Simulation summary

Crystal & Symmetry & Case & Method & Result \\
\hline
CrIrTe & Cmcm & - & r²SCAN+D3(BJ) & volume 19.9 Å³/atom \\
Zr$_{4}$RhGe & I422 & - & HSE06 & elastic constant C33 158.5 GPa; elastic constant C44 40.30 GPa; Poisson's ratio (Hill average) 0.385; longitudinal speed of sound in a polycrystal 4.817 km/s; transverse speed of sound in a polycrystal 2.082 km/s; elastic Debye temperature 259.4 K \\
In$_{3}$Ga$_{5}$P$_{2}$As$_{6}$ & R3m & - & GW (G0W0 from r²SCAN) & calculated band gap 0.79 eV \\
BaP3 & C2/m & +3% biaxial strain in the (100) plane, other dimensions held & r2SCAN & energy relative to the unstrained cell 14.36 meV/atom; mean in-plane stress, positive in tension 2.955 GPa \\